Computed values

We ran transition-state theory on r2SCAN+rVV10 on the reaction Hf(OtBu)4 → Hf(OtBu)3* + OtBu* (Hf(OtBu)4 = tetrakis(tert-butoxo)hafnium) on bare amorphous Al$_{2}$O$_{3}$ surface (1.11 nm² surface unit cell, gas-phase pressure of 10 Pa) (remark: this method missed its lab check on sticking probabilities; an upper limit; crowded by its periodic images; no saddle was found; one patch of a glass that a learned potential made) and found that its log10(r$_{net}$ / s⁻¹) per site at 150 °C, competing reactions neglected is 4.1, its log10(r$_{net}$ / s⁻¹) per site at 250 °C, competing reactions neglected is 4.0, its log10(r$_{net}$ / s⁻¹) per site at 350 °C, competing reactions neglected is 4.0 and its log10(r$_{net}$ / s⁻¹) per site at 450 °C, competing reactions neglected is 4.0.

We ran rev-vdW-DF2//r2SCAN+rVV10 on the reaction SiMe2(tBu)(NMe2) → SiMe2(tBu)* + NMe2* (SiMe2(tBu)(NMe2) = (tert-butyl)(dimethylamino)dimethylsilane) on clean (110) surface of tungsten (supercell area of 1.13 nm²) (remark: not checked against measurements) and found that its ΔE$_{r}$ for forming the adsorbed products from the non-interacting reactants is -2.06 eV.

We ran rev-vdW-DF2//r2SCAN+rVV10 on the reaction OH* + BuSH → SBu* + H2O (BuSH = butanethiol) on a-HfO$_{2}$ (6.7 OH/nm²) (supercell area of 1.19 nm²) (remark: not checked against measurements; one patch of a glass that a learned potential made) and found that its ΔE$_{r}$ for forming the adsorbed products from the non-interacting reactants is -0.83 eV, its net reaction energy with reactants and products at infinite separation is -0.01 eV and its energy required to desorb the gaseous product is 0.82 eV.

We ran transition-state theory on r2SCAN+rVV10 on tricarbonyl(trimethylenemethane)ruthenium adsorbed on a full inhibitor layer of butyl(dimethylamino)dimethylsilane (bound by SiMe2(nBu)(NMe2) → SiC8H20N* + ½ H2; 1.9 per nm²), less one molecule per cell, on clean (0001) surface of ruthenium (1.57 nm² surface unit cell, gas-phase pressure of 10 Pa) (remark: not checked against measurements; with estimated vibrations) and found that its log10 of the equilibrium fractional coverage by the intact molecule at 250 °C, ignoring reactions is 0.0.

When the reaction O-H* + MoO2Cl2 → O-MoO2Cl* + HCl at a full inhibitor layer of benzoic acid (bound by PhCOOH + OH* → C7H5O2* + H2O; 3.4 per nm²), less one molecule per cell, on a-SiO$_{2}$ (4.1 OH/nm²) (1.45 nm² surface unit cell, gas-phase pressure of 10 Pa) is calculated with transition-state theory on HSE06-D3(BJ)//r2SCAN+rVV10 (remark: not checked against measurements; one patch of a glass that a learned potential made; the slab has a lower form; with estimated vibrations), the Arrhenius activation energy E$_{a}$ with the adsorbed state as initial state, T = 400 °C is 1.14 eV.

We ran transition-state theory on optB88-vdW//r2SCAN+rVV10 on (ethylcyclopentadienyl)(pyrrolyl)ruthenium adsorbed on a full inhibitor layer of bis(dimethylamino)dimethylsilane (bound by SiMe2(NMe2)2 → SiC4H12N* + C2H6N*; 1.1 per nm²) on bare TiN(100) surface (supercell area of 1.78 nm²) (remark: not checked against measurements; its electronic state is in doubt; with estimated vibrations) and found that its Arrhenius E$_{des}$ for intact molecular desorption at 250 °C is 0.69 eV, its log10(k$_{des}$/s⁻¹) for molecular desorption at 150 °C is 9.7, its log10(k$_{des}$/s⁻¹) for molecular desorption at 250 °C is 11.3 and its log10(k$_{des}$/s⁻¹) for molecular desorption at 350 °C is 12.4.

We ran transition-state theory on rev-vdW-DF2//r2SCAN+rVV10 on the reaction [C3H9O3Si]* + Ru(tmm)(CO)3 → [C3H9O3Si]Ru(tmm)(CO)2* + CO (Ru(tmm)(CO)3 = tricarbonyl(trimethylenemethane)ruthenium) at a full inhibitor layer of trimethoxy(propyl)silane (bound by Si(nPr)(OMe)3 → SiC6H15O3* + ½ H2; 1.4 per nm²) on clean (0001) surface of cobalt (1.47 nm² surface unit cell, gas-phase pressure of 10 Pa) (remark: not checked against measurements; an upper limit; from a constrained structure, not a true saddle; the final products' energy is unknown; the true top may be higher; with estimated vibrations) and found that its log10(r$_{net}$ / s⁻¹) per site at 150 °C, competing reactions neglected is -24.2, its log10(r$_{net}$ / s⁻¹) per site at 250 °C, competing reactions neglected is -19.9 and its log10(r$_{net}$ / s⁻¹) per site at 350 °C, competing reactions neglected is -16.8.

We ran transition-state theory on rev-vdW-DF2//r2SCAN+rVV10 (no better than guessing on published processes) on the initial uptake of tricarbonyl(2,3-dimethylbutadiene)ruthenium with no inhibitor on bare Ru(0001) versus 4H-SiC(0001), with one OH on each top Si atom (precursor at 10 Pa) (remark: this method missed its lab check on sticking probabilities; first steps on ideal surfaces, not a film's selectivity; this approach missed its lab check on selectivity; uptake on Ru(0001) may be too high; uptake on hydroxylated SiC is rough) and found that its log₁₀ of the uptake-rate ratio of Ru(0001) to hydroxylated SiC at 150 °C is 26.6, its log₁₀ of the uptake-rate ratio of Ru(0001) to hydroxylated SiC at 250 °C is 22.9 and its log₁₀ of the uptake-rate ratio of Ru(0001) to hydroxylated SiC at 350 °C is 20.3.

We ran transition-state theory on HSE06-D3(BJ)//r2SCAN+rVV10 on the reaction MoCl5 → MoCl4* + Cl* at a full inhibitor layer of butanal (bound by butanal + H* → C4H9O*; 3.0 per nm²), less one molecule per cell, on hydroxylated m-ZrO$_{2}$($\bar{1}$11) with 4.5 bridging OH/nm² (1.33 nm² surface unit cell, gas-phase pressure of 10 Pa) (remark: not checked against measurements; an unconfirmed saddle; the true top may be higher; with estimated vibrations) and found that its log10 of the reactive uptake coefficient at 400 °C is 0.0.

When the reaction MoO2Cl2 → MoO2Cl* + Cl* at a full inhibitor layer of butanethiol (bound by BuSH → C4H9S* + ½ H2; 5.7 per nm²), less one molecule per cell, on bare Ir(111) (1.59 nm² cell, gas at 10 Pa) is calculated with transition-state theory on rev-vdW-DF2//r2SCAN+rVV10 (remark: not checked against measurements; from a constrained structure, not a true saddle; the adsorbed precursor is ionized, so this holds only at about one per cell; the top may be a constrained point on the way into the layer; with estimated vibrations), the Arrhenius activation energy E$_{a}$ with the adsorbed state as initial state, T = 400 °C is 0.61 eV, the log10 of the rate constant from the adsorbed state in s⁻¹ at 400 °C is 7.6 and the log10(r$_{fwd}$ / s⁻¹) per site at 400 °C, reverse reaction neglected is 0.3.

When H2 adsorbed on a full inhibitor layer of iodoethane (bound by EtI → C2H5* + I*; 2.6 per nm²) on clean (110) surface of molybdenum (supercell area of 1.54 nm²) is calculated with r2SCAN+rVV10, the change in surface dipole moment per simulation cell upon adsorption (positive when its positive end faces outward) is 0.00 e Å, the work function change ΔΦ on adsorption is 0.00 eV, the ΔE$_{ZPE}$ of adsorption is 0.03 eV and the entropy change upon adsorption within the harmonic approximation, T = 250 °C, p = 1 bar is -52 J/(mol K).

We ran r2SCAN+rVV10 on the reaction Ru(EtCp)2 → C14H17Ru* + H* (by C-H scission, and then H2O leaves to the gas; Ru(EtCp)2 = bis(ethylcyclopentadienyl)ruthenium) at a full inhibitor layer of 3-hexyne (bound by hexyne + H* → C6H11*; 2.8 per nm²), less one molecule per cell, on wurtzite CoO(0001) with 5.7 bridging OH per nm² (a model of cobalt's native oxide) (1.40 nm² cell) and found that its reacting H-O distance at the transition state is 1.12 Å, its reacting C-Co distance at the transition state is 2.13 Å, its reacting C-H distance at the transition state is 1.56 Å and its reacting O-Co distance at the transition state is 2.75 Å.